Simulation summary

aqueous [Hf(C6H4O2)(OH)2(H2O)2], distorted octahedral, singlet, ligand bound by 2 phenolic O; ligand, in any protonation state: catecholate
functional: B3LYP-D4/C-PCM with no outer waters
distance from the most positive H to its bonded O atom: 0.971 Å
zero-point energy correction: 415.5 kJ/mol
CN_Hf: 6